We ran r2SCAN+rVV10 on a-GeSbTeSe (atomic ratio Ge:Sb:Te:Se = 23:18:48:11) (remark: a learned potential made the glass; this method failed its lab check; its conductivities tend to be low) and found that its Allen–Feldman thermal conductivity κ$_{AF}$ at T = 600 K is 0.146 W m-1 K-1.